WMnFeGa in P-42m, No. 111 by MACE-MPA-0 (machine-learned potential) => atomic volume 13.1 Å^3/atom